Crystal, Space group, System, Functional, Result
Cu2Sb, P4/nmm, -, DFT-r2SCAN, plasma frequency along the a axis 6.9 eV; plasma energy along the c axis 5.7 eV
BiBO3, P21/c, electrons, HSE06+SOC, thermopower S with 1e+18 carriers/cm³ at 300 K -725 uV/K; thermopower S with 1e+19 carriers/cm³ at 300 K -527 uV/K; thermopower S with 1e+20 carriers/cm³ at 300 K -332 uV/K; thermopower S with 1e+21 carriers/cm³ at 300 K -152 uV/K
ordered ZnTe0.5Se0.5, "R3m, rhombohedral", -, r²SCAN+rVV10 and r²SCAN, largest thickness-shear coupling k² 0.1 %; largest effective e_31 of a substrate-clamped film 0.06 C m⁻²; maximum energy harvesting figure of merit 0 GPa
lead chloride iodide, "Pnma, orthorhombic", -, r²SCAN+rVV10 and r²SCAN, frequency of the strongest Raman-active phonon 63 cm⁻¹; area percentage of the strongest Raman peak 44; absolute Raman efficiency of the dominant peak 1600 ×10⁻⁹ per cm per sr; combined scattering efficiency of all Raman-active modes 3600 ×10⁻⁹ per cm per sr; average electronic permittivity ε_el 6.62